At the rev-vdW-DF2 level, PtSnTe₃S (#156) shows a lowest optical phonon at the zone centre (negative if imaginary) of 30.93 cm⁻¹.

According to r²SCAN, AgHg₂InS₄ (silver mercury indium sulfide) (#121) (uniaxially strained by +3% along [001]) has a lattice constant a of 5.834 Å, a lattice constant c of 11.95 Å, a density of 6.143 g/cm³, a mean distance to the nearest neighbour of 2.517 Å, a shortest distance from In to its first shell of neighbours of 2.488 Å and a longest distance from In to its first shell of neighbours of 2.488 Å.